{"formula": "the gas-phase dissociative electron attachment e⁻ + SnMe3(NEt2) → SnMe2(NEt2) + CH3⁻", "xc": "r2SCAN-D4//ωB97X-D3(BJ)", "remark": "not checked against measurements", "thermochemical threshold energy at 0 K [eV]": 2.61}
{"formula": "the gas-phase ion-pair formation e⁻ + AlCl2(OCH2CF3) → AlCl2⁺ + OCH2CF3⁻ + e⁻", "xc": "ωB97M-V//ωB97X-D3(BJ)", "remark": "not checked against measurements", "thermochemical threshold energy at 0 K [eV]": 10.37}